First-principles data

At the r2SCAN+U and HSE06 level, HgV2P4O14 in No. 2 shows a highest polar longitudinal frequency of 1311 cm-1. According to HSE06+SOC, holes in Ca3SbAs in Pmmn has a highest power factor over relaxation time (300 K) of 4.5 ×10¹⁰ W/(m K² s), a highest power factor over relaxation time (600 K) of 10 ×10¹⁰ W/(m K² s) and a highest power factor over relaxation time (900 K) of 15 ×10¹⁰ W/(m K² s).